Crystal, System, Functional, Remark, Result
reaction Ru(dmpd)* → Ru(CH3C(CH)CHC(CH2)CH3)* + H* on Ru(0001), "dmpd: 2,4-dimethylpentadienyl", RPBE//rev-vdW-DF2, this method puts whole depositions too far uphill, reaction energy (each species adsorbed separately) -0.18 eV
"AlMe2Cl adsorbed on GaAs(100)-(2×2), ending in As-S pairs", "molecular adsorption, coverage 0.78 nm⁻²", RPBE-D3//r2SCAN+rVV10, "not checked against measurements; counts from the monomer, though the vapour can be largely dimers", adsorption energy (negative if bound) -1.16 eV
a-InGaZnO4 cooled at a rate of 3 × 10¹² K/s, "Ga atom (bonded to 4 O; 2.68 Å from the defect) at an O vacancy holding two H (charge +2; as one H on metal and a hydroxyl; the missing O was bonded to 3 In and 1 Zn; nearest metals In at 2.1 Å, In at 2.1 Å, In at 2.6 Å, Zn at 2.7 Å and Ga at 3.2 Å)", r2SCAN meta-GGA, such values missed their lab check; a learned potential made the glass, quadrupole coupling C_Q of ⁷¹Ga 19.3 MHz; field-gradient asymmetry η 0.66
amorphous 10:1:1 indium-gallium-zinc oxide, "O atom (bonded to 2 In and 1 Zn; 3.17 Å from the defect) at an O vacancy holding two H (charge +2; as one H on metal and a hydroxyl; the missing O was bonded to 3 In; nearest metals In at 1.8 Å, In at 2.3 Å, In at 2.3 Å, In at 3.2 Å and In at 3.6 Å)", r2SCAN meta-GGA, "not checked against measurements; a learned potential made the glass; without the cell's charged background, about 0.2 eV higher per unit of positive charge; with the core hole its sign may differ", initial-state O 1s binding-energy shift (relative to its element's mean in the defect-free film) -0.49 eV; initial-state O 1s binding-energy shift (relative to the same atom without the defect) 0.01 eV